Formula	Symmetry	Method	Result
NbPdP8	C2	DFT (r2SCAN)	volume 18 Å³ per atom
SnPdRhGd	F4̄3m, No. 216	DFT-PBE	formation energy -0.7 eV per atom
Ni4Be3P	Im-3m	DFT (r2SCAN)	crystal density 6.62 g/cm³; energy above the lowest-energy combination of other phases 42 meV/atom; cohesive energy E_c 4.60 eV per atom; total density of states (TDOS) at E_F 0.46 per eV per atom
Li₂C₂O₄ (lithium oxalate)	C2/m, No. 12	DFT (r2SCAN)	crystal density 2.05 g/cm³; energy above the lowest-energy combination of other phases 71 meV/atom; cohesive energy E_c 5.42 eV per atom
HgTiB	P3̄m1, No. 164	DFT (r2SCAN)	theoretical band gap 0.0 eV
SnHf₃N	Pm3̄m, No. 221	r2SCAN+rVV10	volume 18 Å³ per atom
Ga(BH4)Cl2	P21/m	r2SCAN+D4	crystal density 1.96 g/cm³; energy above the lowest-energy combination of other phases 51 meV/atom
Be₂Ru	P6₃/mmc, No. 194	DFT (r2SCAN)	net spin moment 0.1 μB per atom